First-principles data

GeSi in P-6m2, #187; r2SCAN meta-GGA; mean electron effective mass: 0.38 electron masses
MgZn3O4 in Pm-3m, #221; HSE06 with spin-orbit coupling where it matters; mean electron effective mass: 0.25 electron masses